DFT results

1. hydroxylated α-cristobalite SiO2(101) (single silanols, 4.9 OH/nm²), band of the bend of OH bonded to Si (one mode per cell) at the reacting site after the step O-H* + Hf(OEt)4 → O-Hf(OEt)3* + EtOH, in-plane cell area of 1.6 nm²: r2SCAN+rVV10 (remark: the product may have lower forms) portion of the band attributable to the stated motion 57 %